Computed values

PET-MAD-S 1.6 (machine-learned potential) predicts that InBAl₂N₄ (space group P3m1, No. 156) has a formation energy from the elements of -0.80 eV/atom.

rev-vdW-DF2 predicts that VCl₂I₂ (space group Cmmm, No. 65) has a formation energy from the elements of -1.01 eV/atom.

PET-OMat-S (machine-learned potential) gives cubic Ti₂C a formation energy from the elements of -0.67 eV/atom.

DFT (PBE) gives GaAl₄InN₆ (space group P3m1, No. 156) (remark: doubtful: it includes the strain energy of another functional's geometry) a formation energy from the elements of -0.92 eV/atom.

DFT (r2SCAN) predicts that zinc-blende ZnS (space group F-43m) has a formation energy from the elements of -1.00 eV/atom. Measurements on it find a formation enthalpy of -202.9 kJ/mol (sphalerite, 298 K).

PET-MAD-S 1.6 (machine-learned potential) gives SbTe₂I (space group Pmma, No. 51) a formation energy from the elements of -0.21 eV/atom.

rev-vdW-DF2 gives Re₄S₅SeTe₂ (space group P3m1, No. 156) a formation energy from the elements of -0.20 eV/atom.

DFT (PBE) gives SnCuAg₂ (space group Pmm2, No. 25) a formation energy from the elements of 0.04 eV/atom.

PBE+D3(BJ) gives SbB₅P₆ (space group Cm, No. 8) (remark: doubtful: it includes the strain energy of another functional's geometry) a formation energy from the elements of -0.13 eV/atom.

PET-MAD-S 1.6 (machine-learned potential) predicts that Ti₈Hf (space group Amm2, No. 38) has a formation energy from the elements of 0.01 eV/atom.

r2SCAN+rVV10 gives Sn₆C₅Ge (space group P3m1, No. 156) (remark: doubtful: it includes the strain energy of another functional's geometry) a formation energy from the elements of 0.71 eV/atom.

PBE+U predicts that EuFe4Co5Ge4 (space group I4/mcm) has a formation energy from the elements of -0.15 eV/atom.